Within r2SCAN, a neutral vacancy on the nitrogen sublattice (6-fold site) in tetragonal Hf₂IMgN₃ (space group P4/mmm, No. 123) (28-atom host supercell) is found to have an average outward movement of the atoms coordinating the defect site of 0.085 Å and a maximum atomic displacement in the host lattice of 0.237 Å.

Within r2SCAN, strontium-site lanthanum in orthorhombic Ag₂Sr (space group Imma, No. 74) (dopant: La, 25%) is found to have a density of states N(E) averaged over approximately E_F ± 0.4 eV of 0.489 states/eV per atom.